formula, space group, case, theory, surface energy per unit area [J/m^2]
La-Cu-Zn compound La2Cu4Zn5, "Fmmm, orthorhombic", (131)-oriented surface, r2SCAN, 1.19